Computed values

Compound, Space group, Theory, Magnetic moment [μB per atom]
scandium orthotantalate, C2/m, r2SCAN meta-GGA, 0.00